Simulation summary

compound, space group, system, method, density of states within about 0.2 eV of the Fermi energy [states/eV per atom]
InAuNiSn, C2/m, "(010) surface, 8.3 Å film", vdW-DF-cx, 0.582